DFT results

Q: What does SevenNet-0 (machine-learned potential) give for a neutral plutonium monovacancy (VPu) in PuRh3 (Pm-3m) (32-site supercell, μ_Pu at the Pu-rich limit)?
A: The formation energy is 0.84 eV.

Task: estimate the SevenNet-0 (machine-learned potential) result for a neutral Au-on-Ag antisite in La3Au2Ag3 (P-62m) (24-atom cell, from the pure elements).
Answer: formation energy -0.83 eV

Q: What does rMS-RPBEl give for a neutral tin monovacancy (VSn) (site 1 of 2) in Pd12AuSn3 (P4/mmm) (32 atoms per supercell, pure elements as reference) (remark: doubtful: it includes the strain energy of another functional's geometry)?
A: The formation energy is 3.66 eV.

Task: estimate the DFT (PBEsol) result for a neutral oxygen monovacancy (VO) in Y4In2O (I4/mmm) (35 atoms per supercell, pure elements as reference).
Answer: formation energy 6.26 eV